1. hafnon (HfSiO4): SCAN computed widest DOS gap near the Fermi level EF 5.943 eV, computed E_LUMO − E_HOMO 5.943 eV; vs measured: HfSiO4 (amorphous): band gap = 6.0 eV